DFT results

We ran r²SCAN and r²SCAN+rVV10 on BiAuSeS in R3m, rhombohedral and found that its largest linear electro-optic coefficient is 0.85 pm/V, its maximum n³r is 24.2 pm/V and its highest n³r normalized by the relative permittivity in the field direction is 1.14 pm/V.
When the strontium magnesium tin oxide Sr₂MgSnO₅ in Cmc2₁, orthorhombic is calculated with DFT-r2SCAN, the largest linear electro-optic coefficient is 2.41 pm/V, the maximum n³r is 15.1 pm/V and the highest n³r normalized by the relative permittivity in the field direction is 1.25 pm/V.
We ran DFT-r2SCAN on Si₂(CN₂)N₂ in Aea2, orthorhombic and found that its largest linear electro-optic coefficient is 0.50 pm/V, its maximum n³r is 2.79 pm/V and its highest n³r normalized by the relative permittivity in the field direction is 0.49 pm/V.
We ran r²SCAN and r²SCAN+rVV10 on Ba2Ca2SbAsO in I4mm and found that its largest linear electro-optic coefficient is 4.13 pm/V, its maximum n³r is 98.6 pm/V and its highest n³r normalized by the relative permittivity in the field direction is 5.09 pm/V.
When cesium tetraiodomercurate(II) in P2₁/m, monoclinic is calculated with r²SCAN+rVV10, the largest linear electro-optic coefficient is 0.00 pm/V, the maximum n³r is 0.00 pm/V and the highest n³r normalized by the relative permittivity in the field direction is 0.00 pm/V.
We ran DFT-r2SCAN on Mg3HgS4 in P-43m and found that its largest linear electro-optic coefficient is 3.67 pm/V, its maximum n³r is 36.5 pm/V, its highest n³r normalized by the relative permittivity in the field direction is 4.30 pm/V and its index of refraction is 2.15.
When the yttrium magnesium copper phosphide YMgCuP₂ in P3m1, trigonal is calculated with DFT-r2SCAN, the largest linear electro-optic coefficient is 2.81 pm/V, the maximum n³r is 118 pm/V and the highest n³r normalized by the relative permittivity in the field direction is 5.02 pm/V.
When AlAsS₄ in I222, orthorhombic is calculated with r²SCAN and r²SCAN+rVV10, the largest linear electro-optic coefficient is 3.05 pm/V, the maximum n³r is 26.1 pm/V and the highest n³r normalized by the relative permittivity in the field direction is 5.76 pm/V.
When the tantalum vanadium oxide Ta₉VO₂₅ in I-4, tetragonal is calculated with DFT-r2SCAN, the largest linear electro-optic coefficient is 0.66 pm/V, the maximum n³r is 6.74 pm/V and the highest n³r normalized by the relative permittivity in the field direction is 0.19 pm/V.
When beta-BBO (barium borate) is calculated with DFT-r2SCAN, the largest linear electro-optic coefficient is 2.98 pm/V, the maximum n³r is 14.1 pm/V and the highest n³r normalized by the relative permittivity in the field direction is 1.95 pm/V.
When In₇GeIrO₈ in F-43m, cubic is calculated with DFT-r2SCAN, the largest linear electro-optic coefficient is 6.28 pm/V, the maximum n³r is 113 pm/V, the highest n³r normalized by the relative permittivity in the field direction is 6.85 pm/V and the index of refraction is 2.621.
We ran r²SCAN and r²SCAN+rVV10 on the magnesium cadmium telluride Mg₃CdTe₄ in P-43m, cubic and found that its largest linear electro-optic coefficient is 3.02 pm/V, its maximum n³r is 38.8 pm/V, its highest n³r normalized by the relative permittivity in the field direction is 4.90 pm/V and its index of refraction is 2.343.
When CdZnSeS in P3m1 is calculated with DFT-r2SCAN, the largest linear electro-optic coefficient is 4.07 pm/V, the maximum n³r is 62.4 pm/V and the highest n³r normalized by the relative permittivity in the field direction is 6.55 pm/V.
When C4H14Cl2NO8Sm in P21 is calculated with r²SCAN and r²SCAN+rVV10, the largest linear electro-optic coefficient is 1.03 pm/V, the maximum n³r is 4.07 pm/V and the highest n³r normalized by the relative permittivity in the field direction is 0.75 pm/V.
When Mg4CdSe5 in P3m1 is calculated with r²SCAN and r²SCAN+rVV10, the largest linear electro-optic coefficient is 1.08 pm/V, the maximum n³r is 10.6 pm/V and the highest n³r normalized by the relative permittivity in the field direction is 1.49 pm/V.
When SrZnOTe in P6₃mc, hexagonal is calculated with DFT-r2SCAN, the largest linear electro-optic coefficient is 2.84 pm/V, the maximum n³r is 27.3 pm/V and the highest n³r normalized by the relative permittivity in the field direction is 2.79 pm/V.
When aluminogermanate sodalite Li₄Al₃Ge₃O₁₂Cl is calculated with DFT-r2SCAN, the largest linear electro-optic coefficient is 0.57 pm/V, the maximum n³r is 2.27 pm/V, the highest n³r normalized by the relative permittivity in the field direction is 0.42 pm/V and the index of refraction is 1.583.
We ran r²SCAN and r²SCAN+rVV10 on InAl3Sb4 in P-43m and found that its largest linear electro-optic coefficient is 2.85 pm/V, its maximum n³r is 104 pm/V, its highest n³r normalized by the relative permittivity in the field direction is 8.33 pm/V and its index of refraction is 3.316.
When MgSnN2 in Pna21 is calculated with DFT-r2SCAN, the largest linear electro-optic coefficient is 2.06 pm/V, the maximum n³r is 27.7 pm/V and the highest n³r normalized by the relative permittivity in the field direction is 2.66 pm/V.
When Ca4O(PO4)2 in P21 is calculated with DFT-r2SCAN, the largest linear electro-optic coefficient is 0.62 pm/V, the maximum n³r is 2.96 pm/V and the highest n³r normalized by the relative permittivity in the field direction is 0.27 pm/V.
We ran DFT-r2SCAN on MgIn₂GeO₆ in R3, rhombohedral and found that its largest linear electro-optic coefficient is 2.39 pm/V, its maximum n³r is 19.4 pm/V and its highest n³r normalized by the relative permittivity in the field direction is 1.42 pm/V.
When the strontium gallium telluride SrGa₂Te₄ in I422, tetragonal is calculated with r²SCAN and r²SCAN+rVV10, the largest linear electro-optic coefficient is 0.50 pm/V, the maximum n³r is 13.2 pm/V and the highest n³r normalized by the relative permittivity in the field direction is 1.17 pm/V.
When the rubidium thallium fluoride RbTlF₄ in Pbcm, orthorhombic is calculated with DFT-r2SCAN, the largest linear electro-optic coefficient is 0.00 pm/V, the maximum n³r is 0.00 pm/V and the highest n³r normalized by the relative permittivity in the field direction is 0.00 pm/V.
We ran DFT-r2SCAN on Ag₅PS₄Cl₂ in Amm2, orthorhombic and found that its largest linear electro-optic coefficient is 5.84 pm/V, its maximum n³r is 74.8 pm/V and its highest n³r normalized by the relative permittivity in the field direction is 7.08 pm/V.